According to HSE12, Zr2PtSi2 (No. 71) has a mean density of states in a window of roughly ±0.2 eV centred on EF of 0.369 states/eV per atom.